Crystal, Symmetry, Case, Theory, Remark, Result, expt.
zinc selenide (ZnSe), P3m1, -, vdW-DF-cx, -, calculated minimum direct energy gap 1.340 eV, ZnSe (F-43m): band gap 2.7 eV (bulk)
cesium potassium cadmium phosphide Cs2K2CdP2, R-3m, -, DD-r²SCANH, -, calculated minimum direct energy gap 2.084 eV, -
AlB4N5, I-4m2, under uniaxial strain of -2% in the [110] direction, DFT-r2SCAN, -, calculated minimum direct energy gap 4.313 eV, -
BaScLiSSe2, Cmcm, -1% isotropic strain within the (100) plane, DFT-HSE06, -, calculated minimum direct energy gap 2.371 eV; strain energy 1.603 meV atom⁻¹; average in-plane stress (σ_xx + σ_yy)/2 (tensile > 0) -1.112 GPa, -
In2GaPAs2, I-4m2, -, TASK, -, calculated minimum direct energy gap 1.080 eV, -
InGaSe2Te, Cm, -, HSE06+D3(BJ), "doubtful: the run may have ended in a false, metastable or unconverged electronic or spin state", calculated minimum direct energy gap 0.276 eV, -
8H-SiC, P63mc, +1.5% uniaxial strain along [1-100], r²SCAN0, -, calculated minimum direct energy gap 4.776 eV, "unstrained SiC (3C, F-43m): smallest direct gap 6.0 eV (298 K)"
CaGe3S4, Pm, +1.2% isotropic strain within the (010) plane, evGW0@r²SCAN, -, calculated minimum direct energy gap 1.137 eV, -
indium aluminum antimonide InAl3Sb4, P-43m, under 1 GPa, GW (G0W0 from HSE06), -, calculated minimum direct energy gap 1.604 eV, -
CaGe4O9, C2, +1% isotropic strain within the (010) plane, DFT-PBEsol, -, calculated minimum direct energy gap 3.159 eV, -
SbNO, P32, -, AM05, -, calculated minimum direct energy gap 1.202 eV, -
magnesium mercury zinc selenide MgHg2Zn5Se8, P3m1, at the lattice parameters of MgHg2Zn5S8, DFT-HSE06, -, calculated minimum direct energy gap 1.436 eV, -
Na4AuI2Cl, P2/m, -, DFT-PBEsol, -, calculated minimum direct energy gap 2.444 eV, -
La4Se3SCl4, Pm, -1.2% isotropic strain within the (001) plane, M08-HX, -, calculated minimum direct energy gap 4.403 eV, -
cesium scandium cadmium fluoride CsScCdF6, P312, -, DFT-HSE06, -, calculated minimum direct energy gap 7.303 eV, -
CdZn3S2Se2, P3m1, -, HSEsol, -, calculated minimum direct energy gap 2.264 eV, -